Computed values

Crystal, Space group, Case, Theory, Remark, Result
niobium subnitride, #162, interstitial Ag (Ag_i) diffusion, PBEsol on r2SCAN geometries, not checked against measurements, migration barrier (within the (001) plane) 1.24 eV; migration barrier (in all three dimensions) 3.02 eV; solution energy at the highest saddle (against bulk Ag) 7.98 eV
the reaction CH2CHC* → CHCHC* + H* on N-terminated ε-TaN(10-11), -, -, harmonic transition-state theory on rev-vdW-DF2, this method missed its lab check on barriers, "log10 of the forward rate constant in s⁻¹ (200 °C) 1.9; log10 of the forward rate constant in s⁻¹ (300 °C) 3.9; log10 of the forward rate constant in s⁻¹ (400 °C) 5.3; log10 of the backward rate constant in s⁻¹ (300 °C, per site at unit coverages) 1.3"
BBB on Al-terminated Al3Ti(110), -, -, r2SCAN+rVV10//rev-vdW-DF2, the same calculation in rev-vdW-DF2 missed its lab check; the surface itself rearranges, formation energy (against BH3(g) and H2(g)) -1.78 eV
wurtzite AlN with Y on 41.7% of the cation sites, -, "stress-free, one quasi-random Al28Y20N48 cell", GGA-PBEsol, not checked against measurements, lattice constant a 3.417 Å; lattice constant c 5.181 Å
gas-phase dissociative electron attachment e⁻ + SiH(NHtBu) → Si(NHtBu)⁻ + H, -, -, B2GP-PLYP-D3(BJ)//ωB97X-D3(BJ), not checked against measurements; a ground state's spin is unsure, thermochemical threshold energy at 0 K 3.13 eV
"W(NtBu)2(NMe2)2 adsorbed on Si(100)-(2×1), with one Cl on each dimer atom", -, "molecular adsorption, coverage 0.42 nm⁻²", r2SCAN+rVV10, "the gap nearly closes, so it's sensitive to the cell and method", shortest nonbonded distance from adsorbate H to surface Cl 2.88 Å
gas-phase reaction SiH3Ph → SiH3 + Ph, -, -, ωB97M(2)//PBE0-D3(BJ), not checked against measurements, bond dissociation enthalpy at 298 K 414.7 kJ/mol
α-aluminum(III) oxide, -, "Sn_Al defect, -1 charge state, 1 × 10²⁰ defects per cm³, excluding scattering by free carriers, isotropic average", HSE06 (partly with r2SCAN force constants) + T-matrix and Boltzmann transport, the same calculation in r2SCAN missed its lab check on dopants that give free carriers; the defect's scattering is probably a little low; may not be converged in the phonon mesh, lattice thermal conductivity at 300 K (free paths limited by boundaries to 20 nm) 10.1 W/(m K); lattice thermal conductivity at 300 K (free paths limited by boundaries to 100 nm) 15.0 W/(m K); lattice thermal conductivity at 300 K (free paths limited by boundaries to 1000 nm) 20.9 W/(m K)
amorphous InGaZnO4 of low density (4.75 g/cm³), -, "O atom (bonded to 2 In and 2 Zn; 3.82 Å from the defect) at an O vacancy holding two H (charge +2; as one H on metal and a hydroxyl; the missing O was bonded to 1 In, 1 Ga and 1 Zn; nearest metals Ga at 1.8 Å, In at 2.1 Å, Zn at 2.6 Å, Ga at 3.1 Å and Zn at 3.8 Å)", r²SCAN, such values missed their lab check; a learned potential made the glass, quadrupole coupling C_Q of ¹⁷O -3.64 MHz; field-gradient asymmetry η 0.51
elementary step CH3CH2C* + * → CH3CHC* + H* on Rh(211), -, -, r2SCAN+rVV10//rev-vdW-DF2, the same calculation in rev-vdW-DF2 missed its lab check; the slab's lower magnetic state isn't used, activation barrier from the adsorbed reactant 0.56 eV
wurtzite Al0.67Sc0.33N with Lu on 2.08% of the cation sites, -, "stress-free, one quasi-random Al31Sc16LuN48 cell", GGA-PBEsol, the same calculation in r2SCAN+rVV10 missed its lab check, electromechanical coupling kt² 25.1 %
the gas-phase dissociative ionization e⁻ + Mo(OH) → Mo + OH⁺ + 2 e⁻, -, -, r2SCAN-D4//ωB97X-D3(BJ), not checked against measurements, thermochemical threshold energy at 0 K 16.53 eV
α-quartz silicon(IV) oxide, #154, "B_Si–H_i center, charge +1, spin 1/2, about C1 symmetry, nucleus: Si with 4 O at 1.59 to 1.71 Å, 1.71 Å from the atom with the most spin", r2SCAN on HSE06 geometries, "HSE06, which gave the structure, may spread the hole too far; the isotropic part lacks core polarization", isotropic ²⁹Si hyperfine coupling a 21.1 MHz; axial ²⁹Si hyperfine coupling b (A∥ = a + 2b) -0.29 MHz
Mg substituting for Al at the 180° domain wall on (21-30) in wurtzite AlN, -, "IDB* with kinks every 2½ cells, wall stepping by motion of these kinks, +4% biaxial strain perpendicular to the polar axis, charge state -1, one defect per 83 Å² of wall area", LDA on r2SCAN+rVV10 geometries, "not checked against measurements; uncorrected for its images' field, which can attract the wall", binding energy to the wall (positive if they attract) 0.130 eV; size of its energy difference between the two domains 0.001 eV
C substituting for S in free-standing monolayer GaS, -, -, rev-vdW-DF2, -, most stable charge with Fermi level in mid gap 0.00 e
reaction H2* + Cl* → HCl* + H* on Al-terminated θ-CuAl2(001), -, -, rev-vdW-DF2, -, H-H distance in the transition state (breaking bond) 1.19 Å; H-Cl distance in the transition state (forming bond) 1.45 Å; magnitude of the transition state's imaginary frequency (rigid slab) 324 cm-1; net Bader charge on the adsorbate in the transition state -0.94 e; zero-point correction to the forward barrier -0.04 eV